Computed values

gaseous PdCp(NH2), name: amido(cyclopentadienyl)palladium / ωB97M-V//ωB97X-D3(BJ) / Pd 4d share of the extra electron's orbital in the rearranged anion 52 % / N 2p share of the extra electron's orbital in the rearranged anion 27 % / C 2p share of the extra electron's orbital in the rearranged anion 12 % / Pd 5s share of the extra electron's orbital in the rearranged anion 4 % / share of the extra electron's orbital in the rearranged anion that lies outside the free atoms' occupied shells 5 % / root-mean-square radius of the extra electron's orbital in the rearranged anion 1.8 Å